First-principles data

With ωB97M-V//ωB97X-D3(BJ), we obtain for the gas-phase dissociative ionization e⁻ + (SiMeCl2)2 → CH3SiCl2SiCl2 + CH3⁺ + 2 e⁻ (parent molecule: 1,1,2,2-tetrachloro-1,2-dimethyldisilane) (remark: not checked against measurements) a reaction threshold energy from thermochemistry at 0 K of 13.61 eV.
Calculations on an N atom (in C9H17HfN2; bonded to 2 C and Hf) of reacted HfCp(NMe2)3 (split into C9H17HfN2 (on Mo and O) and C2H6N (on Mo)) on p(2×1)-O/Mo(110) (0.5 ML, threefold hollow) (coverage 0.89 per nm²) with r2SCAN on r2SCAN+rVV10 geometries (remark: other products may be lower) yield a Bader charge on N in the ground state of -1.26 e.